[DFT-PBEsol] MgZnO2 [P3m1]: unit-cell edge length a = 3.267 Å, cell parameter along the c axis = 5.129 Å
[DFT-PBEsol] orthorhombic ordered TaW1.5Mo0.5 [Cmm2, #35]: unit-cell edge length a = 3.175 Å, length of lattice vector b = 4.545 Å, cell parameter along the c axis = 13.49 Å
[DFT-r2SCAN] monoclinic Ta5NbN6 [Pm, #6]: unit-cell edge length a = 5.208 Å, length of lattice vector b = 2.908 Å, cell parameter along the c axis = 9.020 Å
[PBE+D3(BJ)] trigonal Bi6TeSe5 [P3m1, #156], S at the Se position (SSe) (site 4 of 5), 1 of 15 replaced: unit-cell edge length a = 4.242 Å, cell parameter along the c axis = 22.84 Å, average distance from the dopant site to its 3 nearest neighbors = 2.759 Å, per-atom volume change ΔV/V0 = -0.416 %